Calculated properties

r²SCAN+rVV10 run on triclinic Cr2Re4O16(O2)·12H2O (P-1) finished: density = 3.47 g/cm³, cohesive energy = 4.35 eV/atom